Calculated properties

pseudomorphically strained Ir thin film on an adsorbate-free ZrN(100) substrate by RPBE (remark: the same calculation in r2SCAN+rVV10 missed its lab check on wetting; a stack has a lower form in a 2×2 cell) => energy cost per atom of growing monolayer 2 from strain-free bulk metal 0.56 eV, energy cost per atom of growing monolayer 3 from strain-free bulk metal -0.10 eV
pseudomorphic aluminum on the bare (100) face of cubic-phase TaN by r²SCAN+rVV10 (remark: this method missed its lab check on wetting; depends on the slab's thickness, as the crystal is unstable; includes a change of the substrate itself; a soft, vacancy-free slab, unlike the real crystal; the slab's layers can slide, which moves energies by 0.2 eV) => energy cost per atom of growing monolayer 2 from strain-free bulk metal 0.06 eV
pseudomorphic Co on Ni(100) by rev-vdW-DF2 (remark: the same calculation in r2SCAN+rVV10 missed its lab check on wetting; the program warned about an electronic state) => energy cost per atom of growing monolayer 2 from strain-free bulk metal -0.01 eV, energy cost per atom of growing monolayer 3 from strain-free bulk metal 0.00 eV
pseudomorphic Ni on Ag(110) by r²SCAN+rVV10 (remark: this method missed its lab check on wetting; two layers have merged into one denser, buckled layer) => energy cost per atom of growing monolayer 2 from strain-free bulk metal 0.64 eV, energy cost per atom of growing monolayer 3 from strain-free bulk metal -0.06 eV
V on Al(100) in pseudomorphic registry by PBEsol (remark: the same calculation in r2SCAN+rVV10 missed its lab check on wetting; a layer relaxed to another structure in this method) => energy cost per atom of growing monolayer 2 from strain-free bulk metal -0.14 eV, energy cost per atom of growing monolayer 3 from strain-free bulk metal -0.03 eV
pseudomorphic Fe on Au(110) by PBEsol (remark: the same calculation in r2SCAN+rVV10 missed its lab check on wetting; two layers have merged into one denser, buckled layer; a form with a torn or sheared substrate is lower) => energy cost per atom of growing monolayer 2 from strain-free bulk metal 0.85 eV
Cu on Ni(100) in pseudomorphic registry by rev-vdW-DF2 (remark: the same calculation in r2SCAN+rVV10 missed its lab check on wetting; the program warned about an electronic state) => energy cost per atom of growing monolayer 2 from strain-free bulk metal 0.01 eV, energy cost per atom of growing monolayer 3 from strain-free bulk metal 0.00 eV
Zn on Pd(111) in pseudomorphic registry by r²SCAN+rVV10 (remark: this method missed its lab check on wetting; the program warned about an electronic state; the slab's magnetism may be an artefact) => energy cost per atom of growing monolayer 2 from strain-free bulk metal -0.09 eV, energy cost per atom of growing monolayer 3 from strain-free bulk metal -0.02 eV, energy cost per atom of placing the first monolayer in the second layer, with the substrate's top layer above it -0.46 eV
Ni on Pd(100) in pseudomorphic registry by RPBE (remark: the same calculation in r2SCAN+rVV10 missed its lab check on wetting; the slab's magnetism may be an artefact) => energy cost per atom of growing monolayer 2 from strain-free bulk metal 0.05 eV, energy cost per atom of growing monolayer 3 from strain-free bulk metal 0.13 eV, energy cost per atom of placing the first monolayer in the second layer, with the substrate's top layer above it -0.43 eV
Ti on Pd(100) in pseudomorphic registry by RPBE (remark: the same calculation in r2SCAN+rVV10 missed its lab check on wetting; the slab's magnetism may be an artefact) => energy cost per atom of growing monolayer 2 from strain-free bulk metal -0.33 eV
Fe on Pt(100) in pseudomorphic registry by r²SCAN+rVV10 (remark: this method missed its lab check on wetting; the program warned about an electronic state) => energy cost per atom of growing monolayer 2 from strain-free bulk metal 0.00 eV, energy cost per atom of growing monolayer 3 from strain-free bulk metal -0.08 eV
pseudomorphic V on Ir(100) by PBEsol (remark: the same calculation in r2SCAN+rVV10 missed its lab check on wetting; a layer relaxed to another structure in this method) => energy cost per atom of growing monolayer 2 from strain-free bulk metal -0.06 eV, energy cost per atom of growing monolayer 3 from strain-free bulk metal 0.17 eV
pseudomorphic Pt on Ag(110) by PBEsol (remark: the same calculation in r2SCAN+rVV10 missed its lab check on wetting; two layers have merged into one denser, buckled layer) => energy cost per atom of growing monolayer 2 from strain-free bulk metal -0.13 eV, energy cost per atom of growing monolayer 3 from strain-free bulk metal 0.24 eV
pseudomorphic Fe on Ag(110) by rev-vdW-DF2 (remark: the same calculation in r2SCAN+rVV10 missed its lab check on wetting; two layers have merged into one denser, buckled layer) => energy cost per atom of growing monolayer 2 from strain-free bulk metal 0.52 eV, energy cost per atom of growing monolayer 3 from strain-free bulk metal -0.16 eV
pseudomorphic Rh on bare cubic TaN(100) by rev-vdW-DF2 (remark: the same calculation in r2SCAN+rVV10 missed its lab check on wetting; depends on the slab's thickness, as the crystal is unstable; includes a change of the substrate itself; a form with a torn or sheared substrate is lower; a soft, vacancy-free slab, unlike the real crystal; the slab's layers can slide, which moves energies by 0.2 eV) => energy cost per atom of growing monolayer 2 from strain-free bulk metal 0.76 eV